Simulation summary

the gas-phase dissociation VF3 → VF2 + F was studied in B2GP-PLYP-D3(BJ)//ωB97X-D3(BJ) (remark: not checked against measurements), where its bond dissociation energy (BDE) at 0 K equals 5.07 eV. isolated W(ads) on biaxially strained Mo(110) (ε = −1.5%, compressive) was studied in RPBE (remark: the same calculation in r2SCAN+rVV10 missed its lab check on metal adatoms), where its E_ads (vs. isolated atom, negative = bound) equals -6.020 eV. the gas-phase reaction Co(acac)2 → Co(CH3C(O)CHCO)(acac) + CH3 (acac: acetylacetonate) was studied in a collision-limit estimate on ωB97M(2)//PBE0-D3(BJ) with Lindemann falloff (remark: not checked against measurements; a ground state's spin is unsure), where its log10 of the upper-bound first-order rate constant (s⁻¹) at 300 °C under 100 Pa of N2 equals -12.2. the gas-phase reaction e + SnF3Br → SnF3 + Br⁺ + 2e was studied in PBE0-D3(BJ)//ωB97X-D3(BJ) (remark: not checked against measurements), where its 0 K thermochemical limit for the reaction equals 14.76 eV. atomic Si adsorbed on Si-terminated tetragonal MoSi2(112) precovered with 14.5 O per nm² (1.24 nm² cell) was studied in r2SCAN+rVV10//rev-vdW-DF2 (remark: the same calculation in rev-vdW-DF2 missed its lab check on clean surfaces; the surface itself rearranges; the layer rearranges into a higher form than its reference, and a lower one may exist; the layer has a lower arrangement that the search missed; may include a further rebuilding of the surface), where its E_form using SiH4 gas and H2 gas as references equals 2.11 eV and its change in adsorption energy relative to the clean surface (positive = weaker binding) equals 2.18 eV. Within rev-vdW-DF2, substrate-free 1L-MoSi2N4 with one adsorbed O atom (remark: not checked against measurements) is found to have a ΔH_f(q = 0) vs O2 gas of 0.58 eV. Within transition-state theory on HSE06-D3(BJ)//r2SCAN+rVV10, the reaction SiH2Cl2(g) → SiH2Cl* + Cl* (dissociative adsorption; SiH2Cl goes to the Si atom and Cl to the Ge atom) at neighbouring atoms of two dimers in one row (bare Si and bare Ge) on otherwise H-terminated Si(001)-(2×1) (2.36 nm² cell) (remark: r2SCAN+rVV10 missed its lab check on barriers) is found to have a log10 of the reaction rate per free site in s⁻¹ from the gas at 1 Torr and 400 °C of 3.8, a log10 of the reaction rate per free site in s⁻¹ from the gas at 1 Torr and 600 °C of 3.3, a log10 of the reaction rate per free site in s⁻¹ from the gas at 1 Torr and 800 °C of 3.0, a log10 of the reaction rate per free site in s⁻¹ from the gas at 1 Torr and 1000 °C of 2.9, a log10 of the surface reaction rate constant in s⁻¹, starting from the adsorbed state, at 400 °C of 10.8 and a log10 of the surface reaction rate constant in s⁻¹, starting from the adsorbed state, at 600 °C of 11.0. Chlorotrimethylsilane adsorbed on amorphous SiO2 with 4.1 OH/nm² (1.45 nm² cell) was studied in transition-state theory on optB88-vdW//r2SCAN+rVV10 (remark: not checked against measurements; one patch of a glass that a learned potential made; the slab has a lower form), where its Arrhenius activation energy of molecular desorption at 250 °C equals 0.96 eV, its base-10 logarithm of the rate constant for desorption of the intact molecule in s⁻¹ at 150 °C equals 4.8, its base-10 logarithm of the rate constant for desorption of the intact molecule in s⁻¹ at 250 °C equals 7.0, its base-10 logarithm of the rate constant for desorption of the intact molecule in s⁻¹ at 350 °C equals 8.5 and its base-10 logarithm of the rate constant for desorption of the intact molecule in s⁻¹ at 450 °C equals 9.5. the SiClCH3* ⟶ SiCH3* + Cl* dissociation on the mixed Ru/Si-terminated (110) facet of RuSi (CsCl type) was studied in RPBE//rev-vdW-DF2 (remark: not checked against measurements), where its ΔE_rxn (species adsorbed separately) equals 0.58 eV. P42/nmc tetragonal HfO2 containing 6.25% carbon on the metal sites (stress-free, one quasi-random Hf30C2O64 cell) was studied in DFT (PBEsol) (remark: the same calculation in r2SCAN+rVV10 missed its lab check; the tetragonal cell is distorted, and is tetragonal only on average; the cell is held, and may deform if free), where its ⟨ε^S⟩, static relative permittivity equals 33.8, its minimum principal value of the static relative permittivity tensor at fixed strain equals 23.0, its intermediate principal component of the static permittivity tensor (clamped) equals 35.5 and its maximum principal static dielectric constant, strain-clamped equals 43.0. Within HSE06 hybrid DFT, a single N-for-O substitution in an amorphous oxide with cation composition In:Ga:Zn = 2:1:1 (at an O site originally bonded to Ga at 1.83 Å, Ga at 1.84 Å, Zn at 2.03 Å) (remark: a learned potential made the glass; not checked against measurements, and a related check on crystals missed; a single hole may be bound too weakly; one site in one model) is found to have an effective U of the defect of -0.23 eV. Within r2SCAN+rVV10, a free-standing (101) film of 8 cation layers cut from polar orthorhombic (Pca21) ZrO2 (polar axis c, with 2 H2O taken up on each face per 37 Å² cell) (remark: not checked against measurements; it may have no barrier to the lower form; sensitive to the arrangement of H; only metastable) is found to have an E_vac at the face with positive polarisation charge referenced to E_vac at the face with negative polarisation charge of -1.95 eV and an IP − IP_bare (each from the bulk valence band edge and averaged over both faces) of -0.84 eV. Within r2SCAN+rVV10, atomic N adsorbed on bare rutile TiO2(110) (coverage 0.87 per nm²) (remark: not checked against measurements; depends on the slab's thickness; at best metastable, as a reacted form is lower in r2SCAN+rVV10) is found to have a ΔE_ads (negative means binding) of -1.20 eV and an E(adsorbate/surface) − E(surface) − ½E(N2) of 3.60 eV. Within HSE06 ΔSCF on r2SCAN geometries, an O atom (neighbours Ga at 1.85 Å (which has 4 O), Ga at 1.98 Å (5 O), In at 2.13 Å (5 O); 3.13 Å from the defect) at an O vacancy (charge 0; the missing O was bonded to 4 In; nearest metals In at 1.9 Å, In at 2.1 Å, In at 2.2 Å, Ga at 3.3 Å and In at 3.6 Å) in a-InGaO (In:Ga = 1:2) (remark: not checked against measurements; a learned potential made the glass) is found to have an O 1s core-level binding energy shift relative to the O average in the defect-free film of -0.26 eV. the aqueous cleavage of the Ge-O bond of GeF3-OGe(OH)3 (a cluster model of GeO2) by HF with H3O⁺ (3 further explicit waters, etchant at 1 mol/L, its parts already together, associative path) was studied in r2SCAN-D4/SMD//B3LYP-D4 (remark: this method missed its lab check; in ωB97M-V/SMD it lies below a neighboring minimum, so is no barrier from that side), where its first transition-state free energy referenced to the reactants at infinite separation (germanium–oxygen bond formation, 25 °C) equals 25.1 kJ/mol and its free energy of the H-transfer transition state TS3 relative to the isolated reactants at 25 °C equals -54.7 kJ/mol. Within DFT-LDA, polar orthorhombic (Pca21) ZrO2 with Ge on 9.38% of the cation sites (stress-free, one quasi-random Zr29Ge3O64 cell, uniform polarization reversal with oxygen crossing the cation planes, through Pbcm) (remark: not checked against measurements; the polar phase is strongly distorted) is found to have a polarization switching barrier of 149.1 meV per formula unit, an energy difference between the reversed and initial states at fixed dopant positions of -0.5 meV per formula unit and a half of the polarisation reversal 2P_s along the c-axis of 81.5 μC cm⁻². Within PBEsol + transition-state theory with r2SCAN vibrations, Al3Pt2 (space group P-3m1) (0.2 at.% excess Pt) (remark: the same calculation in r2SCAN missed its lab check on diffusion in compounds; a lower path may exist) is found to have an in-plane (basal) diffusion activation energy Q of Al at 300 °C (net atomic transport, not tracer) of 2.12 eV, a lg(D_⊥c/(cm²/s)) of Al, net-transport non-tracer diffusivity, T = 100 °C of -31.8, a lg(D_⊥c/(cm²/s)) of Al, net-transport non-tracer diffusivity, T = 300 °C of -21.8 and a lg(D_⊥c/(cm²/s)) of Al, net-transport non-tracer diffusivity, T = 400 °C of -19.0. The reaction O-H* + MoO2Cl2 → O-MoO2Cl* + HCl (first ligand exchange) on hydroxylated rutile SnO2(110) with 4.7 terminal OH and 4.7 bridging OH per nm² (1.29 nm² cell) was studied in transition-state theory on ωB97M-V//r2SCAN+rVV10 (remark: r2SCAN+rVV10 missed its lab check on barriers; sensitive to the slab's thickness), where its log10 of the surface reaction rate constant in s⁻¹, starting from the adsorbed state, at 400 °C equals 8.2. the aqueous-phase substitution reaction [VO2(H2O)4]⁺ + H3PO4 → [VO2(H3PO4)(H2O)3]⁺ + H2O (ligand, in any protonation state: phosphate) was studied in r2SCAN-D4/SMD//B3LYP-D4 with no outer waters (remark: not checked against measurements, and ωB97M-V/SMD's mean absolute error on binding constants is 8.1 log units), where its common logarithm of the reaction equilibrium constant at 25 °C equals 1.5. Within LAK on r2SCAN geometries, a Ga atom (bonded to 4 O; 3.17 Å from the defect) at an O vacancy (charge +2; the missing O was bonded to 1 In and 2 Ga; nearest metals Ga at 2.0 Å, Ga at 2.1 Å, In at 2.2 Å, Ga at 3.2 Å and In at 3.2 Å) in a-InGaO (In:Ga = 3:1) (remark: such values missed their lab check; a learned potential made the glass) is found to have a C_Q (e²qQ/h) of ⁷¹Ga of 19.4 MHz. An In atom (neighbours O at 2.08, 2.08, 2.09 and 2.09 Å; nearest metal Zn at 3.08 Å; 4.33 Å from the defect) at an O vacancy (charge +1; the missing O was bonded to 1 In and 3 Zn; nearest metals In at 1.9 Å, Zn at 2.0 Å, Zn at 2.1 Å, Zn at 2.3 Å and Zn at 3.4 Å) in amorphous In-Zn oxide (In:Zn = 1:3) was studied in HSE06 on r2SCAN geometries (remark: a learned potential made the glass; it may ionize in a larger cell; this form is never the stable one in HSE06), where its integrated s spin density within the atom's PAW sphere equals 0.004 electrons, its p contribution to the atom's net spin in its projector augmented-wave (PAW) sphere equals 0.001 electrons and its d-orbital spin population in the atom's PAW sphere equals 0.000 electrons. the gas-phase reaction e + TiFCl2 → TiCl2 + F⁺ + 2e was studied in PBE0-D3(BJ)//ωB97X-D3(BJ) (remark: not checked against measurements), where its 0 K thermochemical limit for the reaction equals 23.38 eV. Within rev-vdW-DF2, a single Nb adatom on monolayer WSe2 (unreacted with the surface) (remark: the same calculation in r2SCAN+rVV10 missed its lab check; the program warned about an electronic state) is found to have an E_bind vs. free atom (> 0 if bound) of 1.99 eV. Iridium at an interstitial site (Ir(i)) in beta-Si3N4 (space group P6_3/m) (net spin 1 μB at charge -2 and 0 μB at charge -3, in a metastable form at charge -2) was studied in r2SCAN meta-GGA (remark: one charge is never the lowest (negative U); the carrier changes its orbital on the way; such barriers missed their lab check, and real ones can be far lower), where its classical electron-capture energy barrier from the crossing of the configuration-coordinate curves, initial charge -2 equals 0.07 eV, its non-radiative electron-capture barrier by Marcus theory, starting from charge state -2 equals 0.11 eV and its ΔE_b for h⁺ capture (Marcus), initial charge state -3 equals 1.02 eV. Within DD-r2SCAN, titanium at an interstitial site (Ti(i)) in monoclinic HfO2 (space group P2_1/c) (net spin 0 μB at charge +2 and 1 μB at charge +1) (remark: the spin is unsure; a lower electronic state was found; such values missed their lab check) is found to have a photoluminescence linewidth at 0 K for recombination of a conduction-band electron with the defect in charge state +2 of 0.50 eV. Within HSE06 on r2SCAN+rVV10 geometries, P42/nmc tetragonal ZrO2, Ba on 3.12% of cation sites, compensating O vacancies on 1.56% of O sites (clamped to the polar phase's (111) plane at -1% biaxial strain, in its own lowest orientation, one quasi-random Zr31BaO63 cell) (remark: the same calculation in r2SCAN+rVV10 missed its lab check) is found to have an energy referenced to the polar Pca21 film of 19.3 meV per formula unit. Within PBE0-D3(BJ)//ωB97X-D3(BJ), the gas-phase electron-impact dissociative ionization e + SbF2Cl → SbF2⁺ + Cl + 2e (remark: not checked against measurements) is found to have a 0 K thermochemical limit for the reaction of 12.31 eV. An O atom (bonded to 2 In and 2 Zn at 1.93 to 2.19 Å) in amorphous In-Ga-Zn oxide (In:Ga:Zn = 3:1:2) (defect-free, quenched sample 2) was studied in r2SCAN with semicore states (remark: such values missed their lab check; a learned potential made the glass), where its oxygen-17 quadrupolar coupling C_Q equals -2.10 MHz. Within B2GP-PLYP-D3(BJ)//ωB97X-D3(BJ), the gas-phase ion-pair formation e⁻ + BF3(OH2) → BF3⁻ + H2O⁺ + e⁻ (remark: not checked against measurements) is found to have a 0 K thermochemical limit for the reaction of 13.35 eV. Within B2GP-PLYP-D3(BJ)//ωB97X-D3(BJ), gaseous MoCl3(OEt) (name: trichloro(ethoxo)molybdenum) (remark: the singlet is spin-contaminated, so the true gap is probably about twice this) is found to have a singlet–triplet electronic energy gap (E_S − E_T) of 0.35 eV. scission of SiF2* into SiF* and F* on the (011) face of PtSi terminated by Si (axes b < a < c) was studied in RPBE//rev-vdW-DF2 (remark: not checked against measurements), where its ΔE_rxn (species adsorbed separately) equals -0.28 eV. the gas-phase dissociative ionization e⁻ + Mo(O)MeCl → MoOCl⁺ + CH3 + 2 e⁻ was studied in ωB97M-V//ωB97X-D3(BJ) (remark: not checked against measurements), where its 0 K thermochemical limit for the reaction equals 11.07 eV.